DFT results

formula  system  functional  remark  smallest Al bond length, lower-energy domain [Å]  Bader charge on Al in the energetically favored domain [e]
Al in place of Hf paired with a vacancy of O at the 180° domain wall on (110) in polar orthorhombic (Pca21) Hf0.5Zr0.5O2  with the tetragonal pattern reversed and the polar layers in register, cations ordered in planes that alternate along c, charge +1, defect at (0, 0, 0) and (0.25, -0.25, -0.25) of the non-polar parent's cell, 3-fold O site, one defect per 74 Å² of wall  r2SCAN+rVV10  the defect changes its form as the wall passes  1.87  2.59